DFT results

At the r2SCAN level, Sc₂Pt₉Bi (P4/mmm) shows an absorption of a small sphere in water (400 to 700 nm) of 8.2 μm²/μm³ and an absorption of a small sphere in water (700 to 1350 nm) of 3.3 μm²/μm³.

At the r2SCAN level, Ca₂Sc₂CBi₂ (I4/mmm) shows an absorption of a small sphere in water (400 to 700 nm) of 11 μm²/μm³ and an absorption of a small sphere in water (700 to 1350 nm) of 4.1 μm²/μm³.

At the r2SCAN level, Zr₃RhCu₂ (Cmmm) shows an absorption of a small sphere in water (400 to 700 nm) of 22 μm²/μm³ and an absorption of a small sphere in water (700 to 1350 nm) of 4.4 μm²/μm³.

According to r2SCAN, InSn (Cmmm) has an absorption of a small sphere in water (400 to 700 nm) of 4.6 μm²/μm³ and an absorption of a small sphere in water (700 to 1350 nm) of 1.6 μm²/μm³.

According to r2SCAN, Ca₂PdP₂ (C2/m) has an absorption of a small sphere in water (400 to 700 nm) of 11 μm²/μm³ and an absorption of a small sphere in water (700 to 1350 nm) of 3.8 μm²/μm³.

At the r2SCAN level, Sc₅CuAu₄ (P4/mmm) shows an absorption of a small sphere in water (400 to 700 nm) of 26 μm²/μm³ and an absorption of a small sphere in water (700 to 1350 nm) of 9.2 μm²/μm³.

At the r2SCAN level, LaHfCo (P4/nmm) shows an absorption of a small sphere in water (400 to 700 nm) of 12 μm²/μm³ and an absorption of a small sphere in water (700 to 1350 nm) of 5.3 μm²/μm³.

At the r2SCAN level, MgHfZrIn (P4/nmm) shows an absorption of a small sphere in water (400 to 700 nm) of 16 μm²/μm³ and an absorption of a small sphere in water (700 to 1350 nm) of 4.1 μm²/μm³.

According to r2SCAN, La₃Y (I4/mmm) has an absorption of a small sphere in water (400 to 700 nm) of 15 μm²/μm³ and an absorption of a small sphere in water (700 to 1350 nm) of 3.7 μm²/μm³.

According to r2SCAN, PdBe₅ (F-43m) has an absorption of a small sphere in water (400 to 700 nm) of 14 μm²/μm³ and an absorption of a small sphere in water (700 to 1350 nm) of 3.7 μm²/μm³.

At the r2SCAN level, La4NiAg3 (P4/mmm) shows an absorption of a small sphere in water (400 to 700 nm) of 22 μm²/μm³ and an absorption of a small sphere in water (700 to 1350 nm) of 8.1 μm²/μm³.

At the r2SCAN level, SrMgZn₁₁ (C2/m) shows an absorption of a small sphere in water (400 to 700 nm) of 8.2 μm²/μm³ and an absorption of a small sphere in water (700 to 1350 nm) of 2.4 μm²/μm³.

At the r2SCAN+rVV10 level, La2AsS (P4/mmm) shows an absorption of a small sphere in water (400 to 700 nm) of 11 μm²/μm³ and an absorption of a small sphere in water (700 to 1350 nm) of 21 μm²/μm³.

According to r2SCAN, RhPt₂Zn₈ (Immm) has an absorption of a small sphere in water (400 to 700 nm) of 19 μm²/μm³ and an absorption of a small sphere in water (700 to 1350 nm) of 5.1 μm²/μm³.

According to r2SCAN, Ba₂GaSn₂ (Amm2) has an absorption of a small sphere in water (400 to 700 nm) of 18 μm²/μm³ and an absorption of a small sphere in water (700 to 1350 nm) of 6.8 μm²/μm³.

According to r2SCAN+rVV10, Y₃MgC₃ (Pmma) has an absorption of a small sphere in water (400 to 700 nm) of 21 μm²/μm³ and an absorption of a small sphere in water (700 to 1350 nm) of 11 μm²/μm³.

According to r2SCAN, Rh₆BSb₂ (C2/m) has an absorption of a small sphere in water (400 to 700 nm) of 12 μm²/μm³ and an absorption of a small sphere in water (700 to 1350 nm) of 2.1 μm²/μm³.

At the r2SCAN level, ZrNiRhPt (Pmmm) shows an absorption of a small sphere in water (400 to 700 nm) of 6.9 μm²/μm³ and an absorption of a small sphere in water (700 to 1350 nm) of 3.2 μm²/μm³.

At the r2SCAN level, InTaSe₂ (P-6m2) shows an absorption of a small sphere in water (400 to 700 nm) of 14 μm²/μm³ and an absorption of a small sphere in water (700 to 1350 nm) of 8.6 μm²/μm³.

According to r2SCAN, Ti₃Ir (Fm-3m) has an absorption of a small sphere in water (400 to 700 nm) of 13 μm²/μm³ and an absorption of a small sphere in water (700 to 1350 nm) of 4.0 μm²/μm³.

According to r2SCAN, SrPd₂As₂ (I4/mmm) has an absorption of a small sphere in water (400 to 700 nm) of 21 μm²/μm³ and an absorption of a small sphere in water (700 to 1350 nm) of 10 μm²/μm³.

At the r2SCAN level, Hf₈C₂N₃ (C2/m) shows an absorption of a small sphere in water (400 to 700 nm) of 17 μm²/μm³ and an absorption of a small sphere in water (700 to 1350 nm) of 6.5 μm²/μm³.

At the r2SCAN level, ScPdSn (P-62m) shows an absorption of a small sphere in water (400 to 700 nm) of 13 μm²/μm³ and an absorption of a small sphere in water (700 to 1350 nm) of 3.8 μm²/μm³.

At the r2SCAN level, ScP (P6₃/mmc) shows an absorption of a small sphere in water (400 to 700 nm) of 12 μm²/μm³ and an absorption of a small sphere in water (700 to 1350 nm) of 4.0 μm²/μm³.